Calculated properties

Q: What does r²SCAN give for cubic Ru$_2$MnAl (space group Fm-3m)?
A: The ħω_p is 2.55 eV, the rms band velocity at the Fermi level is 2.82 ×10⁵ m/s and the ρ$_{0λ}$ product is 22.8 ×10⁻¹⁶ Ω m².

Q: What does r²SCAN give for monoclinic Ag$_7$Al$_3$ (space group Pm)?
A: The ħω_p is 6.78 eV, the rms band velocity at the Fermi level is 10.6 ×10⁵ m/s, the ρ$_{0λ}$ product is 11.8 ×10⁻¹⁶ Ω m², the lowest plasma frequency ω$_p$ is 5.93 eV, the maximum Drude plasma frequency is 7.33 eV and the product of bulk resistivity and mean free path (ρ$_{0λ}$) along the optimal axis is 10.4 ×10⁻¹⁶ Ω m².

Q: What does r²SCAN give for hexagonal CaSc$_2$Ga$_6$ (space group P6/mmm)?
A: The ħω_p is 4.80 eV, the rms band velocity at the Fermi level is 6.44 ×10⁵ m/s, the ρ$_{0λ}$ product is 14.1 ×10⁻¹⁶ Ω m², the lowest plasma frequency ω$_p$ is 4.22 eV, the maximum Drude plasma frequency is 5.78 eV and the product of bulk resistivity and mean free path (ρ$_{0λ}$) along the optimal axis is 10.1 ×10⁻¹⁶ Ω m².

Q: What does r²SCAN give for cubic SrLaB$_{12}$ (space group Fm-3m)?
A: The ħω_p is 4.00 eV, the rms band velocity at the Fermi level is 9.03 ×10⁵ m/s and the ρ$_{0λ}$ product is 28.1 ×10⁻¹⁶ Ω m².

Task: estimate the r²SCAN result for orthorhombic HfCoZn$_2$ (space group Pmmn).
Answer: ħω_p 2.93 eV, rms band velocity at the Fermi level 3.29 ×10⁵ m/s, ρ$_{0λ}$ product 21.3 ×10⁻¹⁶ Ω m², lowest plasma frequency ω$_p$ 1.81 eV, maximum Drude plasma frequency 3.49 eV and product of bulk resistivity and mean free path (ρ$_{0λ}$) along the optimal axis 15.5 ×10⁻¹⁶ Ω m²

Task: estimate the r²SCAN result for Y2Sc (space group R3m).
Answer: ħω_p 2.53 eV, rms band velocity at the Fermi level 3.01 ×10⁵ m/s, ρ$_{0λ}$ product 23.8 ×10⁻¹⁶ Ω m², lowest plasma frequency ω$_p$ 1.46 eV, maximum Drude plasma frequency 2.93 eV and product of bulk resistivity and mean free path (ρ$_{0λ}$) along the optimal axis 18.0 ×10⁻¹⁶ Ω m²

Q: What does r²SCAN give for rhombohedral Mg$_2$Pt$_3$Ge (space group R-3m)?
A: The ħω_p is 4.21 eV, the rms band velocity at the Fermi level is 6.50 ×10⁵ m/s, the ρ$_{0λ}$ product is 19.2 ×10⁻¹⁶ Ω m², the lowest plasma frequency ω$_p$ is 3.02 eV, the maximum Drude plasma frequency is 5.92 eV and the product of bulk resistivity and mean free path (ρ$_{0λ}$) along the optimal axis is 10.3 ×10⁻¹⁶ Ω m².

Task: estimate the r²SCAN result for hexagonal LuPdSn (space group P-62m).
Answer: ħω_p 3.53 eV, rms band velocity at the Fermi level 5.03 ×10⁵ m/s, ρ$_{0λ}$ product 20.8 ×10⁻¹⁶ Ω m², lowest plasma frequency ω$_p$ 2.66 eV, maximum Drude plasma frequency 4.83 eV and product of bulk resistivity and mean free path (ρ$_{0λ}$) along the optimal axis 11.1 ×10⁻¹⁶ Ω m²

Q: What does r²SCAN give for tetragonal Ta$_4$FeSi$_3$ (space group I4/mcm)?
A: The ħω_p is 2.15 eV, the rms band velocity at the Fermi level is 2.87 ×10⁵ m/s, the ρ$_{0λ}$ product is 33.4 ×10⁻¹⁶ Ω m², the lowest plasma frequency ω$_p$ is 1.87 eV, the maximum Drude plasma frequency is 2.62 eV and the product of bulk resistivity and mean free path (ρ$_{0λ}$) along the optimal axis is 23.3 ×10⁻¹⁶ Ω m².

Q: What does r²SCAN give for orthorhombic Fe$_2$Pd$_3$ (space group Cmcm)?
A: The ħω_p is 5.45 eV, the rms band velocity at the Fermi level is 5.67 ×10⁵ m/s, the ρ$_{0λ}$ product is 12.7 ×10⁻¹⁶ Ω m², the lowest plasma frequency ω$_p$ is 5.30 eV, the maximum Drude plasma frequency is 5.58 eV and the product of bulk resistivity and mean free path (ρ$_{0λ}$) along the optimal axis is 11.6 ×10⁻¹⁶ Ω m².

Q: What does r²SCAN give for LaRhSi (space group P4/nmm)?
A: The ħω_p is 1.01 eV, the rms band velocity at the Fermi level is 2.27 ×10⁵ m/s, the ρ$_{0λ}$ product is 118 ×10⁻¹⁶ Ω m², the lowest plasma frequency ω$_p$ is 0.82 eV, the maximum Drude plasma frequency is 1.09 eV and the product of bulk resistivity and mean free path (ρ$_{0λ}$) along the optimal axis is 111 ×10⁻¹⁶ Ω m².

Q: What does r²SCAN give for tetragonal LaNiPdSnAs (space group P4/nmm)?
A: The ħω_p is 3.59 eV, the rms band velocity at the Fermi level is 4.49 ×10⁵ m/s, the ρ$_{0λ}$ product is 19.6 ×10⁻¹⁶ Ω m², the lowest plasma frequency ω$_p$ is 1.68 eV, the maximum Drude plasma frequency is 4.23 eV and the product of bulk resistivity and mean free path (ρ$_{0λ}$) along the optimal axis is 14.3 ×10⁻¹⁶ Ω m².

Task: estimate the r²SCAN result for tetragonal ScNi$_9$Sb$_2$ (space group P4/mmm).
Answer: ħω_p 2.18 eV, rms band velocity at the Fermi level 2.49 ×10⁵ m/s, ρ$_{0λ}$ product 27.3 ×10⁻¹⁶ Ω m², lowest plasma frequency ω$_p$ 1.38 eV, maximum Drude plasma frequency 2.48 eV and product of bulk resistivity and mean free path (ρ$_{0λ}$) along the optimal axis 21.3 ×10⁻¹⁶ Ω m²

Q: What does r²SCAN give for tetragonal TiNi$_6$Sn (space group P4/mmm)?
A: The ħω_p is 2.43 eV, the rms band velocity at the Fermi level is 3.26 ×10⁵ m/s, the ρ$_{0λ}$ product is 30.2 ×10⁻¹⁶ Ω m², the lowest plasma frequency ω$_p$ is 2.42 eV, the maximum Drude plasma frequency is 2.44 eV and the product of bulk resistivity and mean free path (ρ$_{0λ}$) along the optimal axis is 29.9 ×10⁻¹⁶ Ω m².

Task: estimate the r²SCAN result for SrYb2(PO4)2·2H2O (space group C2/m).
Answer: ħω_p 0.74 eV, rms band velocity at the Fermi level 1.31 ×10⁵ m/s, ρ$_{0λ}$ product 270 ×10⁻¹⁶ Ω m², lowest plasma frequency ω$_p$ 0.66 eV, maximum Drude plasma frequency 0.81 eV and product of bulk resistivity and mean free path (ρ$_{0λ}$) along the optimal axis 209 ×10⁻¹⁶ Ω m²

Task: estimate the r²SCAN result for tetragonal LaYRu$_4$P$_4$ (space group P4/mmm).
Answer: ħω_p 4.15 eV, rms band velocity at the Fermi level 5.49 ×10⁵ m/s, ρ$_{0λ}$ product 16.5 ×10⁻¹⁶ Ω m², lowest plasma frequency ω$_p$ 3.83 eV, maximum Drude plasma frequency 4.72 eV and product of bulk resistivity and mean free path (ρ$_{0λ}$) along the optimal axis 12.7 ×10⁻¹⁶ Ω m²

Task: estimate the r²SCAN result for hexagonal Lu$_3$PtAl$_3$Si$_2$ (space group P-62m).
Answer: ħω_p 3.43 eV, rms band velocity at the Fermi level 4.84 ×10⁵ m/s, ρ$_{0λ}$ product 21.8 ×10⁻¹⁶ Ω m², lowest plasma frequency ω$_p$ 3.10 eV, maximum Drude plasma frequency 3.59 eV and product of bulk resistivity and mean free path (ρ$_{0λ}$) along the optimal axis 20.6 ×10⁻¹⁶ Ω m²

Q: What does r²SCAN give for Nb6SnTe (space group Pm-3)?
A: The ħω_p is 2.29 eV, the rms band velocity at the Fermi level is 3.40 ×10⁵ m/s and the ρ$_{0λ}$ product is 33.5 ×10⁻¹⁶ Ω m².

Q: What does r²SCAN+U give for monoclinic Sr$_3$CeTi$_4$O$_{12}$ (space group Pm)?
A: The ħω_p is 2.14 eV, the rms band velocity at the Fermi level is 3.77 ×10⁵ m/s, the ρ$_{0λ}$ product is 40.9 ×10⁻¹⁶ Ω m², the lowest plasma frequency ω$_p$ is 2.04 eV, the maximum Drude plasma frequency is 2.29 eV and the product of bulk resistivity and mean free path (ρ$_{0λ}$) along the optimal axis is 37.5 ×10⁻¹⁶ Ω m².

Q: What does r²SCAN give for tetragonal BaIn$_2$Al$_2$ (space group P4/nmm)?
A: The ħω_p is 3.76 eV, the rms band velocity at the Fermi level is 8.33 ×10⁵ m/s, the ρ$_{0λ}$ product is 31.0 ×10⁻¹⁶ Ω m², the lowest plasma frequency ω$_p$ is 1.84 eV, the maximum Drude plasma frequency is 4.42 eV and the product of bulk resistivity and mean free path (ρ$_{0λ}$) along the optimal axis is 22.9 ×10⁻¹⁶ Ω m².

Q: What does r²SCAN give for orthorhombic CaZn$_3$Al$_2$ (space group Cmcm)?
A: The ħω_p is 4.13 eV, the rms band velocity at the Fermi level is 7.52 ×10⁵ m/s, the ρ$_{0λ}$ product is 22.6 ×10⁻¹⁶ Ω m², the lowest plasma frequency ω$_p$ is 2.68 eV, the maximum Drude plasma frequency is 4.90 eV and the product of bulk resistivity and mean free path (ρ$_{0λ}$) along the optimal axis is 16.2 ×10⁻¹⁶ Ω m².

Task: estimate the r²SCAN result for orthorhombic TaNbW$_{14}$ (space group Cmmm).
Answer: ħω_p 6.47 eV, rms band velocity at the Fermi level 8.84 ×10⁵ m/s, ρ$_{0λ}$ product 11.2 ×10⁻¹⁶ Ω m², lowest plasma frequency ω$_p$ 6.40 eV, maximum Drude plasma frequency 6.60 eV and product of bulk resistivity and mean free path (ρ$_{0λ}$) along the optimal axis 10.6 ×10⁻¹⁶ Ω m²

Task: estimate the r²SCAN result for orthorhombic Ag$_3$In (space group Pmmn).
Answer: ħω_p 7.83 eV, rms band velocity at the Fermi level 11.9 ×10⁵ m/s, ρ$_{0λ}$ product 10.1 ×10⁻¹⁶ Ω m², lowest plasma frequency ω$_p$ 7.47 eV, maximum Drude plasma frequency 8.32 eV and product of bulk resistivity and mean free path (ρ$_{0λ}$) along the optimal axis 9.24 ×10⁻¹⁶ Ω m²

Task: estimate the r²SCAN result for orthorhombic Ca$_3$Ir$_2$Ga$_2$ (space group Pbcm).
Answer: ħω_p 1.94 eV, rms band velocity at the Fermi level 2.88 ×10⁵ m/s, ρ$_{0λ}$ product 40.9 ×10⁻¹⁶ Ω m², lowest plasma frequency ω$_p$ 1.57 eV, maximum Drude plasma frequency 2.34 eV and product of bulk resistivity and mean free path (ρ$_{0λ}$) along the optimal axis 29.3 ×10⁻¹⁶ Ω m²